DFT results

| Compound | Symmetry | Theory | Result |
|---|---|---|---|
| SrMoO₃ | P-1, No. 2 | HSE06 | largest absolute integrated magnetization in any Mo atomic sphere 0.97 Bohr magnetons |
| Cs3LiHg2F9 | P-3m1 | HSE06 | largest absolute integrated magnetization in any Hg atomic sphere 0.16 Bohr magnetons; largest absolute integrated magnetization in any F atomic sphere 0.12 Bohr magnetons |